Simulation summary

Task: estimate the r2SCAN+rVV10 result for anatase TiO2 with 2 Al for Ti and 1 O vacancy in 8 formula units (lowest arrangement found, (101) film at +2% biaxial strain, space group P-1) (remark: not checked against measurements; for one orientation of the dopants).
Answer: effective number of neighbours coordinating titanium 5.2, greatest distance of any Ti atom from its ideal site 0.50 Å and greatest distance of any O atom from its ideal site 1.31 Å

Task: estimate the r2SCAN+rVV10 result for the P21/c monoclinic phase of ZrO2 with Ti dopants occupying 6.25% of cation sites (zero external stress, random alloy modelled by one Zr30Ti2O64 SQS).
Answer: effective number of nearest neighbors of Ti 5.7, mean bond length around Ti 2.009 Å, effective number of nearest neighbors of Zr 6.7, mean bond length around Zr 2.140 Å, effective number of nearest neighbors of O 3.4 and mean bond length around O 2.132 Å

Task: estimate the r2SCAN+rVV10 result for Ti-doped antipolar orthorhombic Pbca ZrO2 with 6.25% of the cation sites occupied by Ti (-3% biaxial strain relative to the polar phase's (001) plane, lowest-energy orientation for this phase, one Zr30Ti2O64 SQS cell).
Answer: effective number of nearest neighbors of Ti 6.4, mean bond length around Ti 2.039 Å, effective number of nearest neighbors of Zr 6.8, mean bond length around Zr 2.141 Å, effective number of nearest neighbors of O 3.4 and mean bond length around O 2.130 Å

Task: estimate the r2SCAN+rVV10 result for polar orthorhombic (Pca21) Hf0.5Zr0.5O2 with Y on 12.5% of the cation sites, Ti on 6.25% of the cation sites and compensating vacancies on 3.12% of the O sites (stress-free, one quasi-random Hf13Zr13Y4Ti2O62 cell).
Answer: effective number of nearest neighbors of Ti 5.4, mean bond length around Ti 1.958 Å, effective number of nearest neighbors of O 3.3 and mean bond length around O 2.131 Å